Simulation summary

When Mg$_{2}$TaRu (P4/nmm, no. 129) is calculated with r²SCAN, the weighted surface energy of the Wulff shape is 1.24 J m⁻², the Wulff area ratio A$_{hkl}$/A$_{total}$ for the dominant form is 51 %, the flatness of the equilibrium crystal shape is 2.22, the elongation of the Wulff shape is 1, the ECS sphericity is 0.81 and the E$_{form}$ (5 nm NP) is -0.055 eV/atom.
When SeO2 (P42/mbc) is measured, the formation enthalpy is -226 kJ/mol. We ran r²SCAN on selenious anhydride (Pbcm, no. 57) and found that its formation enthalpy is -0.67 eV/atom.